According to DD-PBE0 on HSE06 geometries, N on O's site next to N on O's site in alpha-Al2O3 (space group R-3c) (charge +1, spin 1/2, about C1 symmetry, nucleus: Al with 4 O at 1.76 to 2.22 Å and 2 N at 1.86 to 2.05 Å, 2.05 Å from the atom with the most spin) (remark: the sign means little, as η is near 1) has a ²⁷Al quadrupolar coupling constant of 8.45 MHz.
At the PBEsol on HSE06 geometries level, As replacing Al in aluminum nitride (charge -3, spin 1/2, about C1 symmetry, nucleus: Al with 4 N at 1.86 to 1.90 Å, 4.8 Å from the atom with the most spin) (remark: this charge is never the stable one) shows a ²⁷Al quadrupolar coupling constant of -2.72 MHz and a Voronoi atomic spin population ρ of 0.009 electrons.